tetragonal MnHg2MgTe4 (P-4m2, #115) by HSE06 => magnetic moment 0.62 μB/atom
hexagonal FeCN2 (P6_3/mmc, #194), (11-20)-oriented surface, 6.1 Å film by r2SCAN (remark: not the ground state) => magnetic moment 1.00 μB/atom
monoclinic Pd3Ni2Co5Fe2 (C2/m, #12) by HSE06 (remark: doubtful: the cells may be in different spin or electronic states, so their differences needn't come from the stated change) => magnetic moment 1.60 μB/atom
tetragonal CoRhCaP2 (I-4m2, #119), (1 0 0)-oriented surface, 3.9 Å film by HSE06 => magnetic moment 0.11 μB/atom
cubic ReTl2Cl6 (Fm-3m, #225), (1 1 1)-oriented surface, 16.9 Å film by HSE06 (remark: not the ground state) => magnetic moment 0.33 μB/atom
tetragonal AlMn (P4/mmm, #123), (1 0 1)-oriented surface, 8.5 Å film by LDA => magnetic moment 1.30 μB/atom
cubic SnPd2Er (Fm-3m, #225) by r2SCAN => magnetic moment 0.74 μB/atom
Mg2Co3Ga, (10-10) film, about 8 Å thick (on the ordered crystal's own axes), with Fe for the outermost Co by HSE06 => magnetic moment 0.99 μB/atom